Crystal  Symmetry  Functional  Maximum local moment m$_{max}$ [μB]  Saturation magnetic polarisation J$_s$ [T]  Energy advantage of parallel spin alignment over the best alternative arrangement [meV per magnetic atom]  lab value
MoF$_3$  Pm$\bar{3}$m  r²SCAN+U+rVV10  1.73  0.00  -94  MoF3 (distorted ReO3 type, R-3c): ordered moment = 3 μB (for Mo)